1. gas-phase dissociative ionization e⁻ + SiCpH2 → SiH2 + Cp⁺ + 2 e⁻: PBE0-D3(BJ)//ωB97X-D3(BJ) (remark: not checked against measurements) thermochemical threshold E$_{th}$(0 K) 10.46 eV
2. reaction IrCp(CO)2(g) + 1/2 CH3CH(CH3)OH(g) → Ir(s) + CpH(g) + 1/2 CH3C(CH2)OH(g) + 2 CO(g): CCSD(T) with measured sublimation enthalpies Δ$_r$H(298 K) 1.51 eV